LiPt2Be in Fm-3m
functional: DFT-r2SCAN
shear modulus: 92 GPa
elastic modulus (E): 236 GPa

Y₂PbO₅ in Pnma, No. 62
functional: DFT-r2SCAN
shear modulus: 64 GPa
elastic modulus (E): 168 GPa

Mn₄MgN₅ in I4/m, No. 87
functional: DFT-r2SCAN
shear modulus: 146 GPa
elastic modulus (E): 358 GPa

NaCuZnIn2Te5 in P212121
functional: DFT-r2SCAN
shear modulus: 17 GPa
elastic modulus (E): 43 GPa